DFT results

- Rb2CrH5 in P4/mmm: r2SCAN+rVV10 (remark: not the ground state) largest local magnetic moment (spin contribution) 2.350 μB
- NbVI₆ in P3̄1m: r2SCAN+rVV10 largest local magnetic moment (spin contribution) 2.565 μB
- Sr₂HfPtO₆ in C2/m, V(Sr)×, 30 atoms per supercell: HSE06 largest local magnetic moment (spin contribution) 0.272 μB
- Rh2O3(II)-type ferric oxide: TASK largest local magnetic moment (spin contribution) 4.272 μB; vs experiment: Fe2O3 (α, corundum, R-3c): ordered moment 5 μB (for Fe)
- BaSrLa₂CoTe₂O₁₂ in R3: r2SCAN+rVV10 largest local magnetic moment (spin contribution) 2.626 μB
- Al₂VO₅ in Cmcm, (001) facet, slab thickness = 14.3 Å: HSE06 largest local magnetic moment (spin contribution) 0.858 μB
- HfMoO₄ in I4₁/amd: SOGGA largest local magnetic moment (spin contribution) 1.737 μB
- LiLa₂FeO₆ in R3̄: BLYP+U (remark: not the ground state) largest local magnetic moment (spin contribution) 2.800 μB
- Ga₂MnWO₈ in Cmmm, (100) facet, slab thickness = 9.5 Å: HSE06 largest local magnetic moment (spin contribution) 3.543 μB
- Fe₃Nb₃SO₁₁ in P1, far configuration: SCAN+rVV10 (remark: not the ground state) largest local magnetic moment (spin contribution) 4.120 μB
- NpS₂ in P4/nmm, (001) facet, slab thickness = 22.4 Å: HISS largest local magnetic moment (spin contribution) 3.606 μB
- CoPt₂Ni₃ in P3̄m1, (101̄0) facet, slab thickness = 6.8 Å: HSE06 (remark: doubtful: the run may have ended in a false, metastable or unconverged electronic or spin state) largest local magnetic moment (spin contribution) 2.421 μB
- PdNiF₆ in R3̄: LDA largest local magnetic moment (spin contribution) 1.541 μB
- Ba₃CaFe₂O₉ in P3̄m1: GGA-PBEsol largest local magnetic moment (spin contribution) 2.127 μB
- AgFeS₂O₈ in C2/m: r²SCAN (remark: not the ground state) largest local magnetic moment (spin contribution) 4.078 μB
- Cs₂HfF₄Cl₂ in C2/m, V(F)×, 36 atoms per supercell: HSE06 (remark: doubtful: differences from other cells or methods may come from unequal k-meshes, smearings or other settings) largest local magnetic moment (spin contribution) 0.231 μB
- FeZnSn₂O₆ in R3: HSE06 largest local magnetic moment (spin contribution) 3.682 μB
- Li2ReI6 in P-31m: LDA (remark: not the ground state) largest local magnetic moment (spin contribution) 2.020 μB
- K2NaCrF6 in Fm-3m, (110) surface, 11.7 Å film: GGA-PBEsol largest local magnetic moment (spin contribution) 2.488 μB
- LaMnSbO₆ in P312: TASK largest local magnetic moment (spin contribution) 3.071 μB
- spinel magnesium orthosilicate, Lu(Mg), on 1 of 8 sublattice sites: GGA-PBEsol (remark: doubtful: differences from other cells or methods may come from unequal k-meshes, smearings or other settings) largest local magnetic moment (spin contribution) 0.051 μB
- NiSb₁₅Te₁₂ in Cm: GGA-PBEsol (remark: doubtful) largest local magnetic moment (spin contribution) 0.078 μB
- RbGdTe4 in P4/nbm: r²SCAN largest local magnetic moment (spin contribution) 7.095 μB
- zircon-type holmium orthovanadate, (110) facet, slab thickness = 5.0 Å: r²SCAN largest local magnetic moment (spin contribution) 3.925 μB